Calculated properties

When a free-standing (001) slab, 2.95 nm thick, of NbAs in I4₁md, tetragonal (20 atomic layers thick, inequivalent surfaces, Nb-terminated top covered by an ordered nitrogen overlayer at 8.3 atoms nm⁻²) is calculated with RPBE on rescaled r²SCAN geometries (remark: not checked against measurements), the nitrogen adsorption energy ΔE_ads per adatom (referenced to ½ N₂, negative if favorable, without zero-point correction) is -0.43 eV.

When a free-standing 0.68 nm thick (11-20) film of Ru in P63/mmc (5 atomic layers, with 5 N atoms/nm² adsorbed in an ordered layer on the top face) is calculated with RPBE on rescaled r²SCAN geometries (remark: not checked against measurements), the nitrogen adsorption energy ΔE_ads per adatom (referenced to ½ N₂, negative if favorable, without zero-point correction) is -0.22 eV.

When a free-standing (001) slab, 0.59 nm thick, of TaAs in I4₁md, tetragonal (4 atomic layers thick, inequivalent surfaces, Ta-terminated top covered by an ordered nitrogen overlayer at 8.4 atoms nm⁻²) is calculated with r2SCAN (remark: not checked against measurements; for the clean film: magnetic here, unlike the bulk, perhaps spuriously), the nitrogen adsorption energy ΔE_ads per adatom (referenced to ½ N₂, negative if favorable, without zero-point correction) is -1.44 eV.

We ran RPBE on rescaled r²SCAN geometries on a free-standing (0001) slab, 1.3 nm thick, of TaN in P-6m2, hexagonal (9 atomic planes, Ta termination on each side, ordered N adsorption on the top surface at 6.7 atoms nm⁻²) (remark: not checked against measurements) and found that its nitrogen adsorption energy ΔE_ads per adatom (referenced to ½ N₂, negative if favorable, without zero-point correction) is -2.06 eV.